Calculated properties

low cristobalite (SiO2), (100) face, 5.1 Å thick
functional: DFT-HSE06
electron affinity χ: 2.47 eV
experiment: SiO2 (amorphous): electron affinity = 0.9 eV (300 K, approximate)

Hf3S4Se2 in Cm, sheet, 1 layer
functional: PBE+D3(BJ)
remark: doubtful
electron effective mass m*: 0.38 m_e

NiAs-type PdSb, (10-10) face, 10.7 Å thick
functional: DFT-PBE
surface energy: 0.67 J/m²

MgSiP2O8 in Amm2, neutral O interstitial, 24-atom cell, from the pure elements
functional: PBEsol+D3
remark: doubtful: it includes the strain energy of another functional's geometry
E_form: 2.50 eV